| formula | space group | case | method | remark | result |
|---|---|---|---|---|---|
| wurtzite-structure AlN with 27.1% of its cation sites occupied by Sc | - | (0001) layer biaxially strained by +1%, one Al35Sc13N48 quasirandom cell, no configurational averaging | DFT-PBEsol | not checked against measurements | longitudinal bulk acoustic wave velocity along the c axis, open circuit 8.70 km s⁻¹ |
| monoclinic (P21/c) HfO2 where Nb occupies 12.5% of the cation sites and N occupies 6.25% of the anion sites | - | fully relaxed, single Hf28Nb4O60N4 SQS | DFT (LDA) | not checked against measurements | shortest edge length of the pseudo-cubic unit cell 5.035 Å; intermediate edge length of the pseudocubic cell 5.120 Å; largest of the three pseudocubic cell lengths 5.217 Å |
| aqueous conversion of [Pb(NH3)3(H2O)2]²⁺ (roughly square pyramidal, singlet) to [Pb(NH3)3]²⁺ (trigonal pyramidal, singlet) | - | balanced with H2O(l) | r2SCAN-D4/SMD//B3LYP-D4 with no outer waters | not checked against measurements | standard Gibbs energy change at 25 °C -5.1 kJ/mol |
| antiparallel bilayer of PtS2 with its upper layer shifted 1/6 of the cell's long diagonal from AbC CbA stacking | - | at +4% biaxial strain, sites lettered from the bottom, anions in capitals, AbC AcB is at 1/3 | r2SCAN+rVV10 | not checked against measurements | stacking energy ΔE_stack relative to the AbC AcB registry 84.08 meV per unit cell; distance from the top atomic plane of the lower layer to the bottom atomic plane of the upper layer 3.346 Å; ΔV (top vacuum − bottom vacuum) 16.3 mV |
| wolfram | Im-3m, cubic | uniaxial tension along [111] superimposed on a constant hydrostatic pressure of 8 GPa, other stress components relaxed, stress and strain relative to the hydrostatic state | RPBE | - | true stress σ at a tensile strain of 1% 3.79 GPa; true stress σ at a tensile strain of 2.5% 8.84 GPa; true stress σ at a tensile strain of 5% 16.0 GPa; true stress σ at a tensile strain of 7.5% 22.0 GPa; true stress σ at a tensile strain of 10% 26.3 GPa; true stress σ at a tensile strain of 12.5% 30.3 GPa |
| hydroxylated m-ZrO2(-111) slab carrying 4.5 bridging OH per nm² | - | reaction [C5H13O2Si]* + Ru(tmm)(CO)3 → [C5H13O2Si]Ru(tmm)(CO)2* + CO (Ru(tmm)(CO)3 = tricarbonyl(trimethylenemethane)ruthenium) at a full inhibitor layer of trimethoxy(propyl)silane (bound by Si(nPr)(OMe)3 + H* → SiC5H13O2* + CH4O; 2.3 per nm²), less one molecule per cell,, lateral cell area 1.33 nm², under 10 Pa of gas | transition-state theory on ωB97M-V//r2SCAN+rVV10 | not checked against measurements; from a constrained structure, not a true saddle; the final products' energy is unknown; with estimated vibrations | lg(r_net / s⁻¹) per site, competing pathways excluded, T = 150 °C -28.9; lg(r_net / s⁻¹) per site, competing pathways excluded, T = 250 °C -22.4; lg(r_net / s⁻¹) per site, competing pathways excluded, T = 350 °C -18.7 |
| the gas-phase reaction MoCl(NH2)4 → Mo(NH2)4 + Cl | - | - | a collision-limit estimate on ωB97M(2)//PBE0-D3(BJ) | not checked against measurements | log10(k∞,max/s⁻¹) at 200 °C -20.2; log10(k∞,max/s⁻¹) at 300 °C -14.0; log10(k∞,max/s⁻¹) at 400 °C -9.6 |
| a-InGaZnO (In:Ga:Zn = 4:2:3) | - | Zn atom (bonded to 4 O; 3.19 Å from the defect) at an O vacancy holding one H (charge -1; as H on metal; the missing O was bonded to 2 In and 2 Zn; nearest metals Zn at 1.8 Å, Zn at 1.9 Å, In at 2.1 Å, In at 2.5 Å and Zn at 3.6 Å) | DFT-r2SCAN | not checked against measurements; a learned potential made the glass; it may ionize in a larger cell; metals trap two of the electrons, and in HSE06 such forms are almost never as stable as charge +1; without the cell's charged background, about 0.2 eV higher per unit of positive charge; with the core hole its sign may differ | initial-state Zn 1s core-level shift (CLS) from the mean Zn binding energy in the defect-free film 0.05 eV; Zn 1s binding energy shift without final-state effects, relative to the same atom in the absence of the defect 0.21 eV |
| gas-phase ion-pair formation e⁻ + Nb(NtBu)H3 → NbH3⁻ + NtBu⁺ (rearranged) + e⁻ | - | - | r2SCAN-D4//ωB97X-D3(BJ) | not checked against measurements; the double hybrid and the other functionals disagree | thermodynamic energy threshold E_thr at 0 K 10.31 eV |
| O vacancy close to the Si(001)/HfO2 interface | - | interface 2 between the lower (001) face of Si and amorphous HfO2, 6.6 Å into the HfO2, 3 Hf nearest neighbours | HISS | one site in one model; a metastable level in HSE06; the same calculation in HSE06 missed its lab check | +1/0 CTL with respect to the VBM of Si 1.32 eV |
| gas-phase reaction Co(dmp)2 → Co(dmp) + dmp | - | dmp: 3-dimethylaminopropyl | ωB97M-V//PBE0-D3(BJ) | not checked against measurements; a ground state's spin is unsure | BDE_298 308.9 kJ/mol; Gibbs energy change on reaction at 298 K and 1 bar 232 kJ/mol; Gibbs energy change on reaction at 500 K and 1 bar 180 kJ/mol; Gibbs energy change on reaction at 700 K and 1 bar 128 kJ/mol |
| an isolated pair of neutral Ca and Au atoms | - | lowest electronic state found | scalar-relativistic r2SCAN | - | energy of the next electron configuration found above the lowest at 1.2 Å separation 0.94 eV; energy of the next electron configuration found above the lowest at 1.3 Å separation 0.65 eV; energy of the next electron configuration found above the lowest at 1.4 Å separation 0.35 eV; energy of the next electron configuration found above the lowest at 1.5 Å separation 0.07 eV; energy of the next electron configuration found above the lowest at 1.6 Å separation 0.19 eV; energy of the next electron configuration found above the lowest at 1.8 Å separation 0.63 eV |
| amorphous Si3N4, surface groups: 4.3 NH2/nm² + 4.3 NH/nm² | - | reaction Ru(tmm)(CO)3 → Ru(tmm)(CO)2* + CO (Ru(tmm)(CO)3 = tricarbonyl(trimethylenemethane)ruthenium) at a full inhibitor layer of 2,2,6,6-tetramethyl-3,5-heptanedione (enol) (bound by Hthd + NH2* → C11H19O2* + NH3; 1.7 per nm²), lateral cell area 1.16 nm², under 10 Pa of gas | transition-state theory on optB88-vdW//r2SCAN+rVV10 | not checked against measurements; from a constrained structure, not a true saddle; its edge-sharing tetrahedra may be unusually reactive; one patch of a glass that a learned potential made; the final products' energy is unknown; the slab has a lower form; with estimated vibrations | lg(r_net / s⁻¹) per site, competing pathways excluded, T = 150 °C -54.9; lg(r_net / s⁻¹) per site, competing pathways excluded, T = 250 °C -44.4; lg(r_net / s⁻¹) per site, competing pathways excluded, T = 350 °C -37.3 |
| wurtzite GaN with Er on 41.7% of the cation sites | - | stress-free, one quasi-random Ga28Er20N48 cell | DFT-PBEsol | not checked against measurements | longitudinal bulk acoustic wave velocity along the c axis, open circuit 5.25 km s⁻¹ |
| amorphous In-Ga-Zn oxide (In:Ga:Zn = 5:1:6) | - | In atom (neighbours O at 2.09, 2.13, 2.19, 2.29, 2.45 and 2.54 Å; nearest metal Zn at 2.98 Å; 5.24 Å from the defect) at an O vacancy (charge +1; the missing O was bonded to 1 In and 3 Zn; nearest metals In at 2.0 Å, Zn at 2.4 Å, Zn at 2.5 Å, Zn at 2.7 Å and Zn at 3.7 Å) | DFT-r2SCAN | not checked against measurements; a learned potential made the glass; this method's Ga and In couplings were 30 to 70% too small in two measured radicals; the isotropic part lacks core polarization; this form is never the stable one in HSE06 | ¹¹⁵In Fermi contact hyperfine coupling 40.9 MHz; A_min(¹¹⁵In) (hyperfine principal value of smallest magnitude) 39.1 MHz; second-strongest principal hyperfine coupling to the indium-115 nucleus 39.3 MHz; largest-magnitude principal value of the ¹¹⁵In hyperfine tensor 44.3 MHz |
| the second transition state in the aqueous cleavage of the Si-Sn bond of SiH2(OH)-SnH3 (a cluster model of SiGeSn) by F⁻ | - | 3 further explicit waters, etchant at 1 mol/L, direct path with no adduct; at this point: H transfer | B3LYP-D4/C-PCM | - | Si-Sn bond distance (bond to the leaving group) 4.307 Å; imaginary frequency (absolute value) 1210 cm-1 |
| a-InGaZnO (In:Ga:Zn = 2:1:2) | - | O atom (neighbours Ga at 1.97 Å (which has 5 O), Ga at 2.07 Å (4 O), Zn at 2.14 Å (4 O), In at 2.14 Å (4 O); 2.35 Å from the defect) with the most spin in its sphere at an O vacancy (charge +1; the missing O was bonded to 1 In, 1 Ga and 1 Zn; nearest metals Ga at 1.7 Å, Zn at 1.9 Å, In at 2.1 Å, Zn at 3.3 Å and In at 3.4 Å) | HSE06 on r2SCAN geometries | not checked against measurements; a learned potential made the glass; this form is never the stable one in HSE06 | contact hyperfine parameter for O-17 -109 MHz; smallest-magnitude ¹⁷O A-tensor principal component -91.0 MHz; intermediate-magnitude principal component of the oxygen-17 hyperfine interaction -93.0 MHz; ¹⁷O HFC tensor principal value of greatest magnitude -141 MHz |
| cleavage of fluorine from surface-bound SiClF, with SiCl and F both staying adsorbed, on CoSi2(111) terminated by silicon | - | - | RPBE//rev-vdW-DF2 | - | forward activation barrier from the adsorbed reactant 0.96 eV |
| bixbyite scandium(III) oxide | - | Na_i center | DFT-r2SCAN | a lower state may be missing | unpaired electron count at charge +1 0.0; unpaired electron count at charge 0 1; local magnetic moment on the Na atom in charge state 0, within its PAW sphere 0.00 μ_B |
| interstitial hydrogen in amorphous indium gallium zinc oxide (In:Ga:Zn = 4:1:1) | - | N = 174 atoms, sample 7, E_F − E_CBM = 0, with respect to ½H2 | DFT-r2SCAN | a learned potential made the glass; the activation energy is too high, to judge by measurements; corrected for the glass's own relaxation | formation energy of the most stable site plus percolation barrier for migration, charge +1 -0.27 eV |
| TiP-type hafnium monophosphide | P63/mmc, hexagonal | r2SCAN-optimized geometry | DFT-HSE06 | - | mean Fermi velocity v_F 6.55 ×10⁵ m/s |
| CH2CCH2 surface species on a RuAl(100) slab with aluminum termination | - | - | detailed balance with unit sticking on rev-vdW-DF2 | this method missed its lab check on binding energies | log10 of the thermal desorption rate constant k_des in s⁻¹ at 200 °C -0.8; log10 of the thermal desorption rate constant k_des in s⁻¹ at 300 °C 2.4; log10 of the thermal desorption rate constant k_des in s⁻¹ at 400 °C 4.6 |
| Si(100)-(2×1):H with one H per dimer atom | - | etch step (*Si)2(*SiH)Si(CH3) + H2O(g) → (*Si)2Si(CH3)(OH) + *SiH2 (H2O breaking the Si-Si dimer bond), 1.18 nm² surface cell | rev-vdW-DF2//r2SCAN+rVV10 | not checked against measurements | adsorption energy E_ads before reaction (negative = exothermic) -0.18 eV; reaction energy ΔE_r (product relative to isolated reactants) -0.60 eV |
| Ca-substituted Pbca ZrO2 (antipolar orthorhombic), Ca/(all cations) = 3.12%, compensating O vacancy site fraction = 1.56% | - | Zr31CaO63 SQS supercell, one configuration, matched to the polar phase's (001) plane at -1% biaxial strain, own lowest-energy orientation | DFT-r2SCAN | not checked against measurements | shortest edge length of the pseudo-cubic unit cell 5.025 Å; intermediate edge length of the pseudocubic cell 5.142 Å; largest of the three pseudocubic cell lengths 5.235 Å |